Simulation summary

According to DFT (PBEsol), a neutral vacant cobalt site in tetragonal Co2RuW (P4/mmm) (32-atom supercell, referenced to the pure elements) has a formation energy E_f of 2.62 eV. According to vdW-DF2, a neutral tellurium-on-lead antisite in dugganite-type Mn3Pb3P2TeO14 (46-atom supercell, referenced to the pure elements) (remark: not the ground state; doubtful: it includes the strain energy of another functional's geometry) has a formation energy E_f of 3.15 eV. At the SOGGA11 level, a ruthenium substitutional on cobalt (site 1 of 3) in rhombohedral Al3NiCo3 (R3m) (x_Ru = 16.7%) (remark: doubtful) shows a net spin magnetisation per cell of 4.964 μ_B. At the DFT (PBEsol) level, a tin substitutional on magnesium (next to 2 Au, 4 Mg and 6 Pt) in monoclinic AuPt5Mg6 (P2/m) (1 of 12 replaced) shows a ΔE_sub of 0.82 eV.